Computed values

We ran optB88-vdW//rev-vdW-DF2 on CH$_3$O* → CH$_3$* + O* on Al/Rh-terminated RhAl(110) (remark: the same calculation in rev-vdW-DF2 missed its lab check) and found that its activation barrier relative to the adsorbed reactant is 1.32 eV. When the isolated neutral Br–Zr diatomic system (lowest-lying state found, measured from the free-atom dissociation limit) is calculated with scalar-relativistic ωB97M-V (remark: not checked against measurements), the interatomic potential energy U(r) at r = 0.3 Å is 8853.9 eV, the interatomic potential energy U(r) at r = 0.35 Å is 5940.3 eV, the interatomic potential energy U(r) at r = 0.4 Å is 4123.0 eV, the interatomic potential energy U(r) at r = 0.45 Å is 2987.9 eV, the interatomic potential energy U(r) at r = 0.5 Å is 2199.2 eV and the interatomic potential energy U(r) at r = 0.6 Å is 1171.1 eV. We ran rev-vdW-DF2//r²SCAN+rVV10 on the removal of one surface atom as InF3(g) on fluorinated bixbyite In$_2$O$_3$(111) at 3.4 bridging F per square nanometre, following replacement of 1.7 O per square nanometre by 2 F apiece (1.78 nm^2 surface supercell) (remark: not checked against measurements; an upper bound) and found that its energy required for removal at the least strongly held site found, any ligands being taken from the surface is 4.83 eV. When AlN:In (33.3 cat%), layered hexagonal structure with the layers fixed flat (in-plane lattice fixed to that of wurtzite (0001) at +3% biaxial strain, one Al$_{32}$In$_{16}$N$_{48}$ special quasirandom structure) is calculated with HSE06 on r²SCAN+rVV10 geometries (remark: not checked against measurements), the VBM relative to the wurtzite film's VBM (anion-aligned) is 0.64 eV and the anion-aligned CBM shift from the wurtzite film is 0.48 eV. When the C$_{i}$ defect in β-Si$_3$N$_4$ (μ$_{tot}$(q = -3) = 1 μB, μ$_{tot}$(q = -4) = 0 μB, q = -3 in a metastable atomic configuration) is calculated with DFT-r2SCAN (remark: one charge is never the lowest (negative U); the same atoms are lower as another defect; an unsure charge correction; such values missed their lab check), the free-to-bound emission linewidth at 0 K (hole capture in charge state -4) is 0.65 eV. When H_i defect in amorphous In-Ga-Zn oxide, cation ratio In:Ga:Zn = 5:1:3 (site-averaged) is calculated with HSE06 + transition-state theory with r²SCAN prefactors (remark: a learned potential made the glass; not checked against measurements), the base-10 logarithm of the transition-state-theory rate (per second) of the lowest-barrier proton migration step to another O, q = +1, 100 °C is 3.9, the base-10 logarithm of the transition-state-theory rate (per second) of the lowest-barrier proton migration step to another O, q = +1, 250 °C is 6.7 and the base-10 logarithm of the transition-state-theory rate (per second) of the lowest-barrier proton migration step to another O, q = +1, 400 °C is 8.0. When a surface Si atom (bonded to H and 3 Si; 0.3 Å below the adsorbate-free surface's top heavy atom) beside reacted SiH3(NiPr2) (split into C6H16NSi (on Si) and H (on Si)) on bare Si(100), with buckled dimers (p(2×2)) (coverage 0.85 per nm²) is calculated with r²SCAN on r²SCAN+rVV10 geometries (remark: other products may be lower), the ground-state partial charge on Si from Bader analysis is 0.59 e and the final-state partial charge on Si from Bader analysis, including the charge of the core hole is -0.62 e. We ran optB88-vdW//r²SCAN+rVV10 on the reaction O-H* + MoCp2H2 → O-MoH2(C5H5)* + CpH (MoCp2H2 = bis(cyclopentadienyl)dihydridomolybdenum) at a full inhibitor layer of acetylacetone (enol) (bound by Hacac + OH* → C5H7O2* + H2O; 3.6 per nm²), less one molecule per cell, on non-crystalline Al$_2$O$_3$ with 7.2 surface OH groups per square nanometer (simulation cell cross-section 1.11 nm²) (remark: not checked against measurements; an unconfirmed saddle; one patch of a glass that a learned potential made; the slab has a lower form) and found that its energy of the transition state with respect to the separated reactants is 1.62 eV, its activation barrier from the adsorbed state is 2.45 eV and its inhibitor-induced shift in transition-state energy (inhibited minus uninhibited surface, each at its best site) is 1.30 eV. When the F$_{N}$–Mg$_{Ga}$ complex in hexagonal GaN (charge +1, atom: F with 1 Mg at 2.05 Å and 3 Ga at 2.19 to 2.28 Å, part of the defect) is calculated with DFT-r2SCAN, the ground-state q$_{Bader}$(F) is -0.85 e. When gaseous MoHCl3(PMe3)2 is calculated with ωB97M-V//PBE0-D3(BJ), the ground-state spin multiplicity is 3. We ran r²SCAN-D4//PBE0-D3(BJ) on the gas-phase reaction TeMe(NiPr2) → TeMe + NiPr2 (remark: not checked against measurements; spin-orbit coupling is treated only roughly) and found that its bond dissociation enthalpy (BDE) at 298 K is 143.0 kJ mol⁻¹. When the gas-phase dissociative ionization e⁻ + ZnMe(NSi2H6) → ZnMe⁺ + NSi2H6 + 2 e⁻ is calculated with r²SCAN-D4//ωB97X-D3(BJ) (remark: not checked against measurements), the thermodynamic threshold (T = 0 K) is 11.31 eV.